Calculated properties

| formula | method | density of states within about 0.4 eV of the Fermi energy [states/eV per atom] | ω_max(Γ) of the simulation cell [1/cm] |
|---|---|---|---|
| A15 Ti3Pd | r²SCAN | 1.244 | 292.4 |